Computed values

## 4H-SiC, ruthenium-on-silicon substitution, 4H polytype, charge +1, spin 1/2, on the hexagonal site of Si, about C1 symmetry, nucleus: Si with 4 C at 1.87 to 1.91 Å, 3.11 Å from the atom with the most spin
PBEsol on HSE06 geometries results
remark: sensitive to the k-mesh; rough, as it's sensitive to the k-mesh; the isotropic part lacks core polarization
isotropic part of the ²⁹Si hyperfine tensor: -23.3 MHz
anisotropic ²⁹Si hyperfine constant b (A∥ = a + 2b): -2.98 MHz

## amorphous In<sub>2</sub>O<sub>3</sub>, O atom (bonded to 4 In; 2.71 Å from the defect) at interstitial H (charge -1; as H on metal; nearest metals In at 1.9 Å, In at 2.0 Å, In at 2.8 Å, In at 3.3 Å and In at 3.6 Å)
DFT-r2SCAN results
remark: such values missed their lab check; a learned potential made the glass; usually not the lowest form at this charge; the sign means little, as η is near 1
C_Q (e²qQ/h) of ¹⁷O: 2.75 MHz
asymmetry parameter of the nuclear quadrupole interaction: 0.99

## SnS<sub>2</sub> in P-3m1, 1T phase, [10-10] uniaxial tensile loading, remaining stresses relaxed to zero
r²SCAN+rVV10 results
remark: past the first instability in r2SCAN+rVV10
smallest Christoffel matrix eigenvalue ρv² over all directions at 15% tensile strain: 3.9 GPa

## Tl-doped 3C-SiC (F-43m) with 3.12% of the C sites substituted (1.5×10²¹ cm⁻³), neutral dopants in a periodic supercell, undoped r2SCAN lattice parameters, without SOC
TASK on r²SCAN geometries results
remark: not checked against measurements
band velocity relative to the undoped band's, corrected for the dopant array's band folding, valence band, at the level one hole per dopant would reach: 0.93
unfolded VB spectral weight retention at the one-hole-per-dopant level: 68 %
share of the band on Tl in the valence band at the level that one hole per dopant would reach: 0.9 %
share of the band on the replaced atom before doping, valence band, at the level that one hole per dopant would reach: 2.3 %

## Ge(100)-(2×1)-H with singly H-terminated dimer atoms, reaction Ge-H* + SiH2Cl2 → Ge-SiH2Cl* + HCl (ligand exchange on a hydrogen-ended surface), A = 1.28 nm² per surface cell
ωB97M-V//r²SCAN+rVV10 with a CCSD(T) cluster correction results
remark: not checked against measurements
binding energy before reaction (negative if bound): -0.36 eV
reaction energy ΔE, separated reactants → separated products: 0.45 eV
ΔE<sub>rxn</sub> from the separated reactants to the adsorbed products, prior to desorption: 0.22 eV
energy needed to release the adsorbed product into the gas phase: 0.24 eV

## cristobalite-like GeSe<sub>2</sub> in I-42d, ruthenium-on-germanium substitution
r²SCAN+rVV10 with HSE06 band edges results
remark: less sure for a partly filled d or f shell; a lower state may be missing; a charge may not be stable
trap level E<sub>t</sub> − E<sub>v</sub> (1−/2−): 1.93 eV
trap depth E<sub>c</sub> − E<sub>t</sub> (1−/2−): 0.45 eV
trap level E<sub>t</sub> − E<sub>v</sub> (2−/3−): 2.07 eV
trap depth E<sub>c</sub> − E<sub>t</sub> (2−/3−): 0.31 eV

## hydroxylated α-Al<sub>2</sub>O<sub>3</sub>(0001) slab carrying 15.3 bridging OH groups per square nanometer of surface, C atom (in a molecule with no bond to the surface; bonded to 3 H and N; one of 2 alike) of intact adsorbed 1,3-dimethylimidazol-2-ylidene, surface coverage 0.73 nm⁻²
r²SCAN ΔSCF on r²SCAN+rVV10 geometries results
remark: not checked against measurements
core-level C 1s binding-energy shift (relative to C bonded to 3 H and N in gaseous IMe): -0.79 eV
initial-state part of the C 1s shift (relative to C bonded to 3 H and N in gaseous IMe): 0.05 eV
final-state (screening) part of the C 1s shift (relative to C bonded to 3 H and N in gaseous IMe): -0.84 eV

## the aqueous cleavage of the Y-O bond of Y(OH)F(H2O)-OY(OH)2(H2O) (a cluster model of Y2O3) by H3PO4, 3 further explicit waters, etchant at 1 mol/L, a path on which the metal first binds the new group
r²SCAN-D4/SMD//B3LYP-D4 results
remark: this method missed its lab check; includes the metal's uptake of water; the metal may hold too few waters; forms with a further bridge, which can be much lower, were left out
relative Gibbs energy of the pre-reactive complex (25 °C, separated reactants as zero): -146.6 kJ/mol
ΔG<sub>TS1</sub> relative to the sum of the isolated reactants (Y–O bond making, T = 25 °C): -138.8 kJ/mol
G(first intermediate) − G(separated reactants) at 25 °C (intermediate with the bond intact and a new non-water group on the metal): -174.5 kJ/mol
ΔG‡(TS2) with respect to the separated reactants for Y–O bond formation at 25 °C: -165.4 kJ/mol

## MgZn<sub>3</sub>Se<sub>4</sub> in P-43m, germanium-on-selenium substitution, alloy with ordered site occupancies
r²SCAN with HSE06 band edges results
remark: a charge may not be stable; the host's gap may be too narrow
trap level E<sub>t</sub> − E<sub>v</sub> (1−/2−): 2.58 eV
trap depth E<sub>c</sub> − E<sub>t</sub> (1−/2−): 0.06 eV

## hydroxylated α-cristobalite SiO<sub>2</sub>(101) with 4.9 single silanols per nm², etch step (*O)SiF3 + HF(g) + H2O(g) → *OH + H2O(g) + SiF4(g) (HF breaking the last Si-O back bond, with H2O as the proton's relay; once the site has reacted with 2 HF), surface area of 1.63 nm² per cell
r²SCAN+rVV10 results
remark: not checked against measurements
E<sub>ads</sub> of both molecules together before reaction (negative if bound): -1.37 eV
overall reaction energy, separated reactants to separated products: -0.11 eV
ΔE<sub>rxn</sub> (separated reactants → separated products, most favourable site found): -0.20 eV
ΔE<sub>rxn</sub> (separated reactants → adsorbed products, before desorption): -1.14 eV
energy change on desorption of both gaseous products: 1.03 eV

## cubic diamond (C), substitutional germanium atom neighboring the hydrogen interstitial, spin magnetic moments of 1 and 0 μB in charge states 0 and -1, respectively, metastable in charge state 0
DFT-r2SCAN results
remark: the pair isn't bound at some charges; such energies were too low in their lab check
E<sub>em</sub> for electron capture at q = 0 (vertical, if radiative): 0.89 eV
vertical absorption energy for exciting an electron from the defect at charge -1 to the conduction band: 1.15 eV
vertical emission energy for recombination of a valence band hole with the defect in charge state -1: 3.21 eV
vertical hole photoionization energy of the defect in charge state 0: 3.47 eV

## bare Ta(110) surface, N atom (in C6H18N3Si; bonded to 2 C and Si) of reacted SiH(NMe2)3 (split into C6H18N3Si (on Ta) and H (on Ta)), surface coverage 0.81 nm⁻²
r²SCAN on r²SCAN+rVV10 geometries results
remark: other products may be lower
atoms-in-molecules (AIM) charge on N in the ground state: -1.55 e
QTAIM charge of N in the presence of the core hole, including the hole's charge: -1.32 e
Bader electron gain ΔN of the adsorbate in response to core ionization (overestimates the transferred charge): 0.59

## reaction Cu(iPr-amd)* → Cu(CH3CH(CH2)NC(CH3)NCH(CH3)CH3)* + H* on Al-terminated θ-CuAl2(001) precovered with 0.5 iPr-amd per nm², 1.83 nm² cell, iPr-amd: N,N'-diisopropylacetamidinate
rev-vdW-DF2 results
remark: the surface itself rearranges
length of the breaking C-H bond in the transition state: 1.52 Å
magnitude of the imaginary frequency at the transition state in the rigid-slab approximation: 1303 cm^-1
net atomic Bader charges summed over the adsorbate in the transition state: -2.14 e
zero-point energy contribution to the forward activation barrier: -0.18 eV

## CdF<sub>2</sub> (111), reaction Cd* + 2 F* + 2 CH3OH(g) → Cd vacancy + Cd(OCH3)2(g) + 2 HF(g) at a top Cd atom (originally bonded to 7 F), surface area of 1.50 nm² per cell
ωB97M-V//r²SCAN+rVV10 results
remark: r2SCAN+rVV10 missed its lab check on which materials etch
overall reaction energy, normalised to the number of atoms removed: 5.63 eV

## gaseous ZnEt(iBu), name: ethyl(isobutyl)zinc
binary-encounter-Bethe (BEB) theory on G0W0 levels//ωB97X-D3(BJ) results
remark: not checked against measurements
electron energy E<sub>max</sub> at peak ionization cross section: 76 eV

## non-crystalline Al<sub>2</sub>O<sub>3</sub> layer over a non-crystalline InGa<sub>3</sub>Zn<sub>2</sub>O<sub>8</sub> underlayer, O atom (bonded to 3 Al at 1.77 to 2.01 Å; 4.1 Å from the defect's centre; 4.1 Å into the amorphous Al2O3 from the other interface) at an O vacancy (charge +2; 5.2 Å into the amorphous Al2O3 from the interface) in a stack
HSE06 ΔSCF results
remark: atoms' shifts narrowly missed their lab check; one small model of the interface
E<sub>B</sub>(O 1s, with defect) − E<sub>B</sub>(O 1s, same atom without defect): 1.99 eV

## the reaction cyclo[C(CH2CH3)CH2CH2CHCH]* → EtCpH* + H* on Rh(100), EtCpH: 1-ethylcyclopentadiene
rev-vdW-DF2 results
remark: not checked against measurements
reaction energy relative to isolated adsorbed species, without coadsorbate interactions: -0.47 eV

## Ni(Me-amd)2 adsorbed on Ni/Si-terminated NiSi(111) precovered with 3.9 I per nm², 1.54 nm² cell, Me-amd: N,N'-dimethylacetamidinate
rev-vdW-DF2 results
remark: the surface itself rearranges; the layer rearranges into a higher form than its reference, and a lower one may exist; an adsorbed state may be short-lived; it may split as it lands
net charge of the adsorbed species by Bader analysis: -1.37 e
ΔΦ (after minus before adsorption): -1.09 eV
highest unscaled harmonic adsorbate frequency ω<sub>max</sub>: 3075 cm^-1

## bare SnO<sub>2</sub>(110) in the rutile structure, ordered monolayer of the phosphonic acid C2H7O3P (R-PO(OH)2 → RPO3H* + H*, R = ethyl, H* on a surface anion), 2-molecule cell, 3.11 molecules/nm²
rev-vdW-DF2 results
remark: sensitive to the slab's thickness; a proton has passed between the heads, so the equation gives their average form
avg. no. of bonds to substrate: 1.5 per molecule
mean bonding distance between oxygen in the molecule and tin in the surface: 2.10 Å

## O vacancy close to the SiO<sub>2</sub>/Si<sub>0.25</sub>Ge<sub>0.75</sub>(001) interface, with unstrained Si<sub>0.25</sub>Ge<sub>0.75</sub>, interface 2, depth 2.9 Å into a-SiO<sub>2</sub>, 2 silicon neighbors
TASK results
remark: one site in one model; shallow levels aren't counted
q (E<sub>VBM</sub> ≤ E<sub>F</sub> ≤ E<sub>CBM</sub>, Si<sub>0.25</sub>Ge<sub>0.75</sub>): 0.00 e

## bare cubic TaN(100), distorted, surface Ta atom (bonded to 5 N, and to N of the adsorbate; 0.5 Å below the adsorbate-free surface's top heavy atom; one of 2 alike) beside intact adsorbed Ta(NMe2)5, coverage 0.65 per nm²
r²SCAN ΔSCF on r²SCAN+rVV10 geometries results
remark: its lab check passed, but had no case like this; the thin slab distorts; the surface is metastable, as it has a lower form; partly dissociated, with a bond stretched by over 18%; the slab is probably too thin, so it may be 0.4 eV off
E<sub>B</sub>(Ta 4f7/2) − E<sub>B</sub>(substrate Ta 4f7/2): -0.16 eV
initial-state Ta 4f7/2 chemical shift referenced to the substrate signal: -0.24 eV
Ta 4f7/2 final-state shift vs. the substrate line: 0.08 eV

## the aqueous cleavage of the Si-O bond of Si(C(CH3)3)(CH3)2-OSiH3 (a cluster model of a silylated oxide or low-k film) by HF with H3O⁺, 3 further explicit waters, etchant at 1 mol/L, its parts already together, direct path with no adduct
B3LYP-D4/C-PCM results
remark: this method missed its lab check
rise in G at 25 °C evaluated between the same two points as the ωB97M-V barrier: 118.2 kJ/mol

## a-HfO<sub>2</sub> with 6.7 F/nm², ligand transfer F* + HI → I* + HF, which hands I to a top Hf atom (originally bonded to 5 F and 1 O), surface area of 1.19 nm² per cell
HSE06-D3(BJ)//r²SCAN+rVV10 results
remark: r2SCAN+rVV10 missed its lab check on barriers; one patch of a glass that a learned potential made; the barrier may be largely the molecule's release from another site; the saddle covers only part of the step; the surface is metastable, as it has a lower form
intrinsic activation energy (relative to the adsorbed reactant): 0.77 eV
transition-state energy relative to the separated reactants: 0.06 eV

## sphalerite (ZnS), germanium-on-zinc substitution, spin magnetic moments of 0 and 1 μB in charge states +2 and +1, respectively
r²SCAN + one-dimensional multiphonon theory with HSE06 coupling results
remark: other routes probably dominate; depends on where the coupling is taken; such values missed their lab check badly, and real capture can be far faster
direct multiphonon-emission cross section for valence-band hole capture at 300 K, q = +1: 1e-20 cm²

## freestanding Hf<sub>0.5</sub>Zr<sub>0.5</sub>O<sub>2</sub> membrane with (101) faces and 6 cation layers, derived from the tetragonal P42/nmc polymorph, indexed on a 3.6 × 3.6 × 5.2 Å cell, Hf and Zr in alternate planes, bare, 2 In for Hf and 1 O vacancy per 45 Å² cell, dopants in the second cation layer
r²SCAN+rVV10 results
remark: this method missed its lab check; the doped film is only metastable; the doped film is only metastable with the dopants in the middle; includes a rearrangement of a face with the dopants in the middle
energy change on moving In from the film's middle to the site, negative if favorable: -0.442 eV per In

## protolytic ligand substitution of IrF6(g) with (CH3)2NNH2(g) that produces Ir(CH3N(CH3)NH)F5(g) and releases HF(g)
transition-state theory with Eckart tunneling on PW6B95-D3(BJ)//ωB97X-D3(BJ) results
remark: the same calculation in ωB97M-V missed its lab check on rates; in ωB97M-V at 300 °C it's limited by collisions, so only an upper bound; needs a change of spin, so may be far slower; overstated, as the saddle lies below the reactants; strong spin-orbit coupling is left out
log₁₀(k<sub>∞</sub>/cm³ molecule⁻¹ s⁻¹) at 100 °C for the quartet pathway: -9.5
log₁₀(k<sub>∞</sub>/cm³ molecule⁻¹ s⁻¹) at 200 °C for the quartet pathway: -9.5
log₁₀(k<sub>∞</sub>/cm³ molecule⁻¹ s⁻¹) at 300 °C for the quartet pathway: -9.4
log₁₀(k<sub>∞</sub>/cm³ molecule⁻¹ s⁻¹) at 400 °C for the quartet pathway: -9.4

## amorphous Ga<sub>2</sub>O<sub>3</sub>, Ga atom (neighbours O at 1.93, 1.94, 1.95 and 2.09 Å; nearest metal Ga at 2.97 Å; 1.82 Å from the defect) with the most spin in its sphere at an O vacancy holding one H (charge 0; as H on metal; the missing O was bonded to 3 Ga; nearest metals Ga at 1.6 Å, Ga at 1.8 Å, Ga at 2.3 Å, Ga at 3.3 Å and Ga at 3.7 Å)
HSE06 on r²SCAN geometries results
remark: not checked against measurements; a learned potential made the glass; this method's Ga and In couplings were 30 to 70% too small in two measured radicals; the isotropic part lacks core polarization; this form is never the stable one in HSE06
⁶⁹Ga isotropic HFC constant: 2983 MHz
⁶⁹Ga principal hyperfine coupling (smallest in magnitude): 2920 MHz
gallium-69 principal hyperfine parameter A of intermediate magnitude: 2922 MHz
⁶⁹Ga hyperfine principal value (largest in magnitude): 3106 MHz

## reaction Co(CO)3(NO)(g) + 2 SiH3N(CH3)2(g) → CoSi2(s) + HN(CH3)2(g) + HCN(g) + 4 CO(g) + 7/2 H2(g) + NH3(g)
optB88-vdW//rev-vdW-DF2 results
remark: this method missed its lab check, putting depositions too far uphill
electronic contribution to the reaction energy: 2.64 eV
Δ<sub>r</sub>G at 200 °C, p<sub>i</sub> = 1 bar for every gas: -2.52 eV
Δ<sub>r</sub>G at 300 °C, p<sub>i</sub> = 1 bar for every gas: -3.47 eV
Δ<sub>r</sub>G at 400 °C, p<sub>i</sub> = 1 bar for every gas: -4.43 eV

## P21/c monoclinic phase of ZrO<sub>2</sub> with Zn dopants on 6.25% of cation sites and W co-dopants on 6.25%, relaxed lattice parameters and positions (zero stress), one Zr<sub>28</sub>Zn<sub>2</sub>W<sub>2</sub>O<sub>64</sub> SQS, no configurational averaging
r²SCAN+rVV10 results
ECN of Zn: 4.8
mean bond length at Zn sites: 2.071 Å
ECN of Zr: 6.6
mean bond length at Zr sites: 2.137 Å
ECN of W: 6.3
mean bond length at W sites: 1.966 Å

## Ga-Zn-O in the amorphous phase (Ga:Zn at. ratio 1:1), O atom (bonded to 3 Ga; 2.75 Å from the defect) at interstitial H (charge -1; as a hydroxyl; nearest metals Zn at 2.5 Å, Ga at 2.6 Å, Ga at 2.6 Å, Zn at 2.7 Å and Zn at 2.9 Å)
HSE06 on r²SCAN geometries results
remark: such values missed their lab check; a learned potential made the glass; metals trap two of the electrons
C_Q (e²qQ/h) of ¹⁷O: 5.98 MHz

## h-BN in P63/mmc, Be on B's site next to N on B's site, at the measured lattice, charge -1, atom: Be with 3 N at 1.54 to 1.56 Å, part of the defect
HSE06 ΔSCF on r²SCAN geometries results
remark: such values missed their lab check, which had only other elements
Be 1s XPS chemical shift vs. Be on the B site (q = -1): 0.20 eV

## amorphous Al<sub>2</sub>O<sub>3</sub> on the (-201) surface of β-Ga<sub>2</sub>O<sub>3</sub>, Ga atom (bonded to 5 O at 1.81 to 2.09 Å; 2.5 Å from the defect's centre; 0.1 Å into the β-Ga2O3 from the interface) at interstitial H (charge +1; 0.1 Å into the amorphous Al2O3 from the interface) in a stack
PBEsol ΔSCF on HSE06 geometries results
remark: atoms' shifts narrowly missed their lab check; one small model of the interface; the glass has partly ordered
Ga 2p core-level binding-energy shift vs. the mean line in undefected β-Ga<sub>2</sub>O<sub>3</sub>: 0.90 eV
initial-state part of the Ga 2p shift (relative to the mean line inside the β-Ga2O3 without the defect): 0.91 eV
final-state (screening) part of the Ga 2p shift (relative to the mean line inside the β-Ga2O3 without the defect): -0.01 eV